Calculated properties

Formula & Case & Functional & Remark & Initial-state adsorption energy E$_{ad}$ (negative for binding) [eV] & Product energy relative to the separated reactants [eV] & Reaction energy at the most favourable site found (product relative to separated reactants) [eV] \\
\hline
Si-CH$_{3}$-terminated α-cristobalite SiO$_{2}$(101) at 4.9 groups nm⁻² & etch step (*O)3Si(CH3) + HCl(g) → (*O)2SiCl(CH3) + *OH (HCl breaking the Si-O back bond), 1.63 nm² cell & HSE06-D3(BJ)//r2SCAN+rVV10 & not checked against measurements & -0.33 & 0.66 & 0.11 \\